DFT results

YGaO3 (R32); DFT-LDA; effective mass of electrons 0.37 m₀